* TaNb2Au3 (P4/mmm): SG4 electronic density of states near the Fermi level (within about 0.2 eV) 0.794 states/eV per atom
* SnWS2Se2 (P-6m2): HSE06 calculated band gap 0.31 eV
* AlGa₂Ni₂ (P-3m1): HSE12 calculated band gap 0.00 eV
* BeZnSnSiAs4 (I-4): r²SCAN electron effective mass 0.29 mₑ